- BrNiTe [R3m]: LDA electronic density of states near the Fermi level (within about 0.2 eV) 0.852 states/eV per atom, Fermi-surface average of v_F 3.119 10⁵ m/s
- Se₄TiZr [P2/m], -3% uniaxial strain along [010]: LDA electronic density of states near the Fermi level (within about 0.2 eV) 0.261 states/eV per atom, strain energy per atom 6.700 meV per atom, tension-positive uniaxial stress -3.336 GPa
- AgCu₃ [C2/m], +1.2% biaxial strain in the (001) plane: HSE electronic density of states near the Fermi level (within about 0.2 eV) 0.226 states/eV per atom, Fermi-surface average of v_F 13.54 10⁵ m/s
- AlNi₄Zr₅ [P4/m]: GGA-PBEsol electronic density of states near the Fermi level (within about 0.2 eV) 0.705 states/eV per atom
- MgPZr₃ [Pm-3m]: r²SCAN electronic density of states near the Fermi level (within about 0.2 eV) 0.631 states/eV per atom, G_Hill 55.41 GPa, E_VRH 140.0 GPa, C11 239.7 GPa, C12 28.24 GPa, C44 34.86 GPa
- CSi₈Sn [R3m], at 6 GPa: LDA electronic density of states near the Fermi level (within about 0.2 eV) 0.152 states/eV per atom
- Fe₅Mn₃ [I4/mmm]: PBEsol+SOC electronic density of states near the Fermi level (within about 0.2 eV) 1.254 states/eV per atom, largest local magnetic moment (spin contribution) 2.406 μB, largest orbital moment magnitude on any atom 0.058 μB
- CoMnTi₄ [Cmmm]: r²SCAN electronic density of states near the Fermi level (within about 0.2 eV) 1.137 states/eV per atom, G_Hill 65.82 GPa, E_VRH 173.1 GPa, Poisson's ratio (Voigt–Reuss–Hill average) 0.315, polycrystalline longitudinal elastic wave velocity v_l 6.398 km/s, polycrystalline shear wave velocity 3.324 km/s
- Al₃CoTi₂ [Cmmm]: LDA electronic density of states near the Fermi level (within about 0.2 eV) 0.908 states/eV per atom, largest local magnetic moment (spin contribution) 0.000 μB
- CaCu₂Ga₄Y [Amm2]: MS0 electronic density of states near the Fermi level (within about 0.2 eV) 0.292 states/eV per atom
- molybdenum diarsenide [C2/m], +2.4% biaxial strain in the (001) plane: r²SCAN electronic density of states near the Fermi level (within about 0.2 eV) 0.407 states/eV per atom, strain energy per atom 16.05 meV per atom, direction-averaged in-plane stress σ_ip (positive for tension) 6.018 GPa
- Al₃CuIr₃ [R3m]: OFR2 electronic density of states near the Fermi level (within about 0.2 eV) 0.629 states/eV per atom